MoSi2O6 [C2/c]
functional: r²SCAN+U
electron effective mass m_n* (density of states): 7.2 mₑ
electron effective density of states (Nc) at 300 K: 4.8e+20 cm^-3
gap to the next-higher conduction band in the same spin channel: 0.20 eV
separation between the spin-up and spin-down conduction band minima: 1.22 eV
effective mass of holes: 4.7 mₑ
density of states effective mass of holes: 4.2 mₑ

CuCdCl4 [C2/c]
functional: r²SCAN+rVV10
electron effective mass m_n* (density of states): 30 mₑ
electron effective density of states (Nc) at 300 K: 4e+21 cm^-3
gap to the next-higher conduction band in the same spin channel: 0.00 eV
effective mass of holes: 4.3 mₑ
in-plane effective mass of holes: 3.0 mₑ
density of states effective mass of holes: 6.0 mₑ

strontium hafnium sulfide [R3c]
functional: r2SCAN
electron effective mass m_n* (density of states): 2.3 mₑ
electron effective density of states (Nc) at 300 K: 8.6e+19 cm^-3
ΔE to next CB: 0.00 eV
effective mass of holes: 0.52 mₑ
density of states effective mass of holes: 0.54 mₑ
valence-band effective DOS at 300 K: 1e+19 cm^-3

SrY2RhO6 [P2_1/c]
functional: r2SCAN
electron effective mass m_n* (density of states): 14 mₑ
electron effective density of states (Nc) at 300 K: 1.3e+21 cm^-3
gap to the next-higher conduction band in the same spin channel: 0.00 eV
effective mass of holes: 8.2 mₑ
density of states effective mass of holes: 6.0 mₑ
valence-band effective DOS at 300 K: 3.7e+20 cm^-3

Na2CaMgF6 [P2_1/c]
functional: r2SCAN
electron effective mass m_n* (density of states): 0.57 mₑ
electron effective density of states (Nc) at 300 K: 1.1e+19 cm^-3
ΔE to next CB: 2.08 eV
effective mass of holes: 11 mₑ
density of states effective mass of holes: 24 mₑ
valence-band effective DOS at 300 K: 3e+21 cm^-3

Li3Er3SnS8 [R-3m]
functional: r2SCAN
electron effective mass m_n* (density of states): 0.35 mₑ
electron effective density of states (Nc) at 300 K: 5.2e+18 cm^-3
ΔE to next CB: 1.65 eV
effective mass of holes: 1.0 mₑ
density of states effective mass of holes: 3.3 mₑ
valence-band effective DOS at 300 K: 1.5e+20 cm^-3

K2NiVSe4 [Fddd]
functional: r²SCAN+rVV10
electron effective mass m_n* (density of states): 6.3 mₑ
electron effective density of states (Nc) at 300 K: 4e+20 cm^-3
gap to the next-higher conduction band in the same spin channel: 0.41 eV
effective mass of holes: 5.0 mₑ
density of states effective mass of holes: 7.2 mₑ
valence-band effective DOS at 300 K: 4.9e+20 cm^-3

Na6SrI8 [Fm-3m]
functional: r²SCAN+rVV10
electron effective mass m_n* (density of states): 0.29 mₑ
electron effective density of states (Nc) at 300 K: 3.9e+18 cm^-3
ΔE to next CB: 0.54 eV
effective mass of holes: 1.8 mₑ
density of states effective mass of holes: 4.4 mₑ
valence-band effective DOS at 300 K: 2.3e+20 cm^-3

C14H10CuN2O11Sr [P-1]
functional: r²SCAN+rVV10
electron effective mass m_n* (density of states): 16 mₑ
electron effective density of states (Nc) at 300 K: 1.7e+21 cm^-3
gap to the next-higher conduction band in the same spin channel: 0.34 eV
density of states effective mass of holes: 20 mₑ
valence-band effective DOS at 300 K: 2.2e+21 cm^-3
energy separation to the next valence band of the same spin: 0.04 eV

Fr3LaF6 [C2/m]
functional: r2SCAN
electron effective mass m_n* (density of states): 0.44 mₑ
electron effective density of states (Nc) at 300 K: 7.3e+18 cm^-3
ΔE to next CB: 1.36 eV
effective mass of holes: 2.9 mₑ
density of states effective mass of holes: 4.1 mₑ
valence-band effective DOS at 300 K: 2.1e+20 cm^-3

C15H16ClCuN3O2 [P-1]
functional: r²SCAN+rVV10
electron effective mass m_n* (density of states): 13 mₑ
electron effective density of states (Nc) at 300 K: 1.2e+21 cm^-3
gap to the next-higher conduction band in the same spin channel: 0.01 eV
separation between the spin-up and spin-down conduction band minima: 0.28 eV
effective mass of holes: 41 mₑ
density of states effective mass of holes: 10 mₑ

TaNbO4 [I41md]
functional: r2SCAN
electron effective mass m_n* (density of states): 6.8 mₑ
electron effective density of states (Nc) at 300 K: 4.5e+20 cm^-3
ΔE to next CB: 0.00 eV
effective mass of holes: 1.6 mₑ
density of states effective mass of holes: 5.4 mₑ
valence-band effective DOS at 300 K: 3.1e+20 cm^-3

TlAuBr2Cl2 [C2/c]
functional: r²SCAN+rVV10
electron effective mass m_n* (density of states): 12 mₑ
electron effective density of states (Nc) at 300 K: 1.1e+21 cm^-3
ΔE to next CB: 0.00 eV
effective mass of holes: 3.2 mₑ
density of states effective mass of holes: 10 mₑ
valence-band effective DOS at 300 K: 8.2e+20 cm^-3

SrPdGeO5 [C2/c]
functional: r2SCAN
electron effective mass m_n* (density of states): 1.2 mₑ
electron effective density of states (Nc) at 300 K: 3.4e+19 cm^-3
ΔE to next CB: 0.39 eV
effective mass of holes: 2.2 mₑ
density of states effective mass of holes: 7.6 mₑ
valence-band effective DOS at 300 K: 5.3e+20 cm^-3

silicon(IV) oxide [P-1]
functional: r2SCAN
electron effective mass m_n* (density of states): 0.66 mₑ
electron effective density of states (Nc) at 300 K: 1.3e+19 cm^-3
ΔE to next CB: 1.00 eV
effective mass of holes: 9.6 mₑ
density of states effective mass of holes: 7.3 mₑ
valence-band effective DOS at 300 K: 4.9e+20 cm^-3

Fe3CrV4O16 [C2]
functional: r²SCAN+U
electron effective mass m_n* (density of states): 10 mₑ
electron effective density of states (Nc) at 300 K: 8.5e+20 cm^-3
gap to the next-higher conduction band in the same spin channel: 0.01 eV
density of states effective mass of holes: 22 mₑ
valence-band effective DOS at 300 K: 2.7e+21 cm^-3
energy separation to the next valence band of the same spin: 0.00 eV

LiGaGeO4 [R-3]
functional: r2SCAN
electron effective mass m_n* (density of states): 0.43 mₑ
electron effective density of states (Nc) at 300 K: 7.1e+18 cm^-3
ΔE to next CB: 1.94 eV
effective mass of holes: 9.8 mₑ
density of states effective mass of holes: 15 mₑ
valence-band effective DOS at 300 K: 1.5e+21 cm^-3

Ba2AlO3F [P4/nmm]
functional: r2SCAN
electron effective mass m_n* (density of states): 0.62 mₑ
electron effective density of states (Nc) at 300 K: 1.2e+19 cm^-3
ΔE to next CB: 0.43 eV
effective mass of holes: 1.5 mₑ
density of states effective mass of holes: 3.2 mₑ
valence-band effective DOS at 300 K: 1.4e+20 cm^-3

Cs3NaAg2H6 [P-3m1]
functional: r2SCAN
electron effective mass m_n* (density of states): 2.7 mₑ
electron effective density of states (Nc) at 300 K: 1.1e+20 cm^-3
ΔE to next CB: 0.82 eV
effective mass of holes: 1.3 mₑ
density of states effective mass of holes: 3.3 mₑ
valence-band effective DOS at 300 K: 1.5e+20 cm^-3

Tl2GeIBrCl2 [I4mm]
functional: r²SCAN+rVV10
electron effective mass m_n* (density of states): 0.94 mₑ
electron effective density of states (Nc) at 300 K: 2.3e+19 cm^-3
ΔE to next CB: 0.00 eV
effective mass of holes: 0.19 mₑ
density of states effective mass of holes: 0.47 mₑ
valence-band effective DOS at 300 K: 8.1e+18 cm^-3

Li3RaSb2 [C2/m]
functional: r²SCAN+rVV10
electron effective mass m_n* (density of states): 1.5 mₑ
electron effective density of states (Nc) at 300 K: 4.5e+19 cm^-3
ΔE to next CB: 1.43 eV
effective mass of holes: 0.57 mₑ
density of states effective mass of holes: 1.2 mₑ
valence-band effective DOS at 300 K: 3.5e+19 cm^-3

La5Nb2O12 [C2/m]
functional: r2SCAN
electron effective mass m_n* (density of states): 12 mₑ
electron effective density of states (Nc) at 300 K: 1.1e+21 cm^-3
gap to the next-higher conduction band in the same spin channel: 0.24 eV
effective mass of holes: 27 mₑ
density of states effective mass of holes: 14 mₑ
valence-band effective DOS at 300 K: 1.4e+21 cm^-3

Sr2SnSbAs [P2_1/m]
functional: r²SCAN+rVV10
electron effective mass m_n* (density of states): 0.29 mₑ
electron effective density of states (Nc) at 300 K: 3.9e+18 cm^-3
ΔE to next CB: 0.63 eV
effective mass of holes: 1.8 mₑ
density of states effective mass of holes: 3.1 mₑ
valence-band effective DOS at 300 K: 1.4e+20 cm^-3

Ba2SrSnS4 [Imma]
functional: r²SCAN+rVV10
electron effective mass m_n* (density of states): 0.50 mₑ
electron effective density of states (Nc) at 300 K: 8.9e+18 cm^-3
ΔE to next CB: 0.15 eV
effective mass of holes: 0.86 mₑ
density of states effective mass of holes: 2.1 mₑ
valence-band effective DOS at 300 K: 7.7e+19 cm^-3

Ca3Si2O6(OH)2·2H2O [Cc]
functional: r2SCAN
electron effective mass m_n* (density of states): 0.48 mₑ
electron effective density of states (Nc) at 300 K: 8.3e+18 cm^-3
ΔE to next CB: 1.21 eV
effective mass of holes: 4.5 mₑ
density of states effective mass of holes: 6.3 mₑ
valence-band effective DOS at 300 K: 3.9e+20 cm^-3

Cs2SeBr4 [I4/mmm]
functional: r²SCAN+rVV10
electron effective mass m_n* (density of states): 3.6 mₑ
electron effective density of states (Nc) at 300 K: 1.7e+20 cm^-3
ΔE to next CB: 0.68 eV
effective mass of holes: 13 mₑ
density of states effective mass of holes: 14 mₑ
valence-band effective DOS at 300 K: 1.3e+21 cm^-3

NaAlTe2 [I4/mcm]
functional: r²SCAN+rVV10
electron effective mass m_n* (density of states): 0.31 mₑ
electron effective density of states (Nc) at 300 K: 4.4e+18 cm^-3
ΔE to next CB: 1.60 eV
effective mass of holes: 0.58 mₑ
density of states effective mass of holes: 1.9 mₑ
valence-band effective DOS at 300 K: 6.8e+19 cm^-3

barium tellurite [Pnma]
functional: r2SCAN
electron effective mass m_n* (density of states): 1.8 mₑ
electron effective density of states (Nc) at 300 K: 6.1e+19 cm^-3
ΔE to next CB: 0.00 eV
effective mass of holes: 12 mₑ
density of states effective mass of holes: 8.7 mₑ
valence-band effective DOS at 300 K: 6.4e+20 cm^-3

Ba3Hf2MoO9 [C2/m]
functional: r²SCAN+U
electron effective mass m_n* (density of states): 1.9 mₑ
electron effective density of states (Nc) at 300 K: 6.6e+19 cm^-3
gap to the next-higher conduction band in the same spin channel: 0.84 eV
effective mass of holes: 3.9 mₑ
density of states effective mass of holes: 4.2 mₑ
valence-band effective DOS at 300 K: 2.2e+20 cm^-3

MgCrSi2O6 [P2_1/c]
functional: r²SCAN+U
electron effective mass m_n* (density of states): 5.4 mₑ
electron effective density of states (Nc) at 300 K: 3.2e+20 cm^-3
gap to the next-higher conduction band in the same spin channel: 0.00 eV
effective mass of holes: 27 mₑ
density of states effective mass of holes: 17 mₑ
valence-band effective DOS at 300 K: 1.8e+21 cm^-3

α-BaV2(P2O7)2
functional: r²SCAN+U
electron effective mass m_n* (density of states): 13 mₑ
electron effective density of states (Nc) at 300 K: 1.1e+21 cm^-3
gap to the next-higher conduction band in the same spin channel: 0.19 eV
separation between the spin-up and spin-down conduction band minima: 0.01 eV
effective mass of holes: 14 mₑ
density of states effective mass of holes: 8.6 mₑ

Sr2YWO6 [P21/c]
functional: r²SCAN+U
electron effective mass m_n* (density of states): 1.3 mₑ
electron effective density of states (Nc) at 300 K: 3.7e+19 cm^-3
gap to the next-higher conduction band in the same spin channel: 0.00 eV
separation between the spin-up and spin-down conduction band minima: 0.39 eV
effective mass of holes: 4.6 mₑ
density of states effective mass of holes: 3.7 mₑ